Compound; Symmetry; Case; Method; Remark; A_iso(¹⁷⁷Hf) [MHz]; ¹⁷⁷Hf dipolar HFC A_dip (A∥ = A_iso + 2A_dip) [MHz]
monoclinic HfO2; P21/c; C on O's site next to a vacancy of O, charge -1, spin 1/2, on the O site with 4 Hf at a mean 2.20 Å and the O site with 3 Hf at a mean 2.08 Å, about C1 symmetry, nucleus: Hf with 7 O at 2.05 to 2.26 Å, 3.37 Å from the atom with the most spin; DD-PBE0 on HSE06 geometries; "hardly checked against measurements for such a metal; the orbital term is left out, and may be large; the isotropic part lacks core polarization"; 19.6; 0.45